DFT results

We ran r2SCAN+rVV10 on the etch step Br2(g) → Br (on a further Ge and a further Ge) + Br (on a further H), with the surface's Ge-Ge and Ge-H parted, which frees HBr (the first reaction of Br2 near the Ge-Ge back bond of (*Ge)(*GeH)2GeH) on Ge(110), with one H on each top Ge atom (1.36 nm² cell) and found that its TS bond distance of the Br–Br bond cleaved in the reaction is 2.60 Å.

We ran r2SCAN+rVV10 on the etch step Br2(g) → Br (on 1 In) + Br (on 1 P) (Br2 breaking its Br-Br bond) on (110)-oriented InP with a clean surface (1.47 nm² supercell) (remark: the saddle may be that of another motion) and found that its r‡(Br-Br), bond cleaved in the reaction is 2.46 Å and its lower bound on the imaginary frequency of the transition state is 57 cm⁻¹.